Compound, Symmetry, System, Functional, Remark, Result
Cd2ZnS2Se, P3m1, +2.25% biaxial strain in the (0001) plane, DFT (PBE), -, conduction-band effective mass 0.11 mₑ
tetragonal LuNbO4, P-4m2, -, DFT (PBE), doubtful, conduction-band effective mass 0.64 mₑ
triclinic CuMnO2, P-1, at 2.5 gigapascals, DFT (PBEsol), -, magnetic moment 0.0 μB per atom
tetragonal AlSnTe2, P4/mmm, constrained to the InSnTe2 lattice, DFT (PBEsol), -, lowest Γ-point phonon frequency excluding acoustic modes (imaginary reported as negative) -40.04 cm⁻¹